First-principles data

Calculations on monoclinic Ti2VTe4 in C2/m with r2SCAN+rVV10 yield an energy width of the hyperbolic regime of 0.00 eV, a chroma C* of 2, a CIELAB lightness of 66, an a* value of -1, a b* value of -2 and a flat-surface solar absorptance of 60 %.